Computed values

formula; symmetry; system; method; remark; result
AlNiGe; F-43m, #216; -; rSCAN; doubtful: it includes the strain energy of another functional's geometry; ΔEf -0.42 eV per atom
Cd4Pb2Se3Te3; Cm, #8; -; DFT (PBEsol); -; "lattice parameter a 7.386 Å; b lattice parameter 13.29 Å; unit cell dimension c 8.601 Å; calculated density 6.421 g/cm^3; ⟨dNN⟩ 2.763 Å; conventional unit cell angle β 114.6 degrees"
Cu5AgRu2; P3m1, #156; +1.5% uniaxial strain along [0001]; LAK; -; "average DOS within approximately ±0.2 eV of the Fermi level 0.732 states/eV per atom; energy relative to the unstrained structure 1.380 meV per atom; longitudinal stress in uniaxial tension (+) or compression (−) 2.700 GPa"
tetragonal HfSrO3; -; at 3 GPa; DFT (PBEsol); -; conduction-band effective mass 0.63 m0